DFT results

Q: What does r²SCAN+rVV10 give for a gain peak (mostly the Si-H stretch of SiH bonded to three Si) in the infrared difference spectrum (after less before, reacting groups only, field normal to the surface, 20 cm-1 line width) of the step Si-H* + MoO2Cl2 → Si-MoO2Cl* + HCl on (111) face of silicon with one hydrogen atom chemisorbed on each outermost atom (supercell cross-section 1.2 nm²) (remark: the product may have lower forms)?
A: The harmonic vibrational frequency is 2174 cm⁻¹.

Q: What does HSE06 at r²SCAN's lattice give for the Al_Zn–O_i center in InGaZnO4 [P2/m] (Ga and Zn ordered in rows, charge -1, C1 symmetry, local vibrational mode: the highest of 5 found about its light atoms) (remark: its lab check passed, but had no case like this; further local modes may be missing)?
A: The harmonic frequency calculated in the 84-atom host supercell with one k-point is 942 cm⁻¹.

Q: What does DFT-PBEsol give for the band of the antisymmetric N-H stretch of weakly hydrogen-bonded NH2 bonded to Hf and Si (one mode per cell) at the reacting site after the step N-H* + Hf(OMe)4 → N-Hf(OMe)3* + MeOH on β-Si3N4(0001) with NH2 and NH coverages of 6.0 and 6.0 nm⁻² (supercell cross-section 1.5 nm²) (remark: such values missed their lab check in r2SCAN+rVV10; the product may have lower forms)?
A: The harmonic vibrational frequency is 3503 cm⁻¹.

Task: estimate the rev-vdW-DF2 result for the band of the rock of CH3 bonded to N (the 3rd highest in wavenumber of 3 such; 2 modes per cell) at the reacting site after the step O-H* + SiMe2(NMe2)2 → O-SiMe2(NMe2)* + HNMe2 on hydroxylated (-111) face of monoclinic-phase HfO2 with singly coordinated OH at 2.3 nm⁻² and bridging OH at 2.3 nm⁻² (supercell cross-section 1.3 nm²) (remark: such values missed their lab check in r2SCAN+rVV10; the product may have lower forms).
Answer: harmonic vibrational frequency (intensity-weighted average) 1085 cm⁻¹

Q: What does rev-vdW-DF2 give for the band of the umbrella of CH3 bonded to Si (3 modes per cell) at the reacting site after the step O-H* + SiMe3(OEt) → O-SiMe3* + EtOH on amorphous SiO2 with 4.1 OH per nm² (1.5 nm² cell) (remark: such values missed their lab check in r2SCAN+rVV10; one small patch, and a learned potential made the glass; the product may have lower forms)?
A: The harmonic vibrational frequency (intensity-weighted average) is 1245 cm⁻¹.

Task: estimate the PBEsol at r²SCAN's lattice result for the Li_Zn–N_O center in wurtzite ZnO [P6_3mc] (charge -1, C3v symmetry, local vibrational mode: the 2nd highest of 4, 2-fold degenerate, in a phonon gap) (remark: its lab check passed, but had no case like this).
Answer: harmonic frequency 329 cm⁻¹

Q: What does rev-vdW-DF2 give for the band of the rock of NH2 bonded to Al (mixed with the Al-N stretch of NH2 bonded to Al; motion of the slab's own bonds; 7 modes per cell) at the reacting site before the step N-H* + HfCl4 → N-HfCl3* + HCl on (NH2 + H)/AlN(10-10) at full coverage (one NH2 atop each surface Al, one H atop each surface N) (supercell cross-section 0.9 nm²)?
A: The harmonic vibrational frequency (intensity-weighted average) is 730 cm⁻¹.

Task: estimate the PBEsol at r²SCAN's lattice result for the Al_Y–Si_Y center in cubic Y2O3 [Ia-3] (charge -1, C1 symmetry, local vibrational mode: the 3rd highest of 5 found about its light atoms, mainly a stretch of O-Al) (remark: its lab check passed, but had no case like this; the structure may be metastable in r2SCAN).
Answer: harmonic frequency 638 cm⁻¹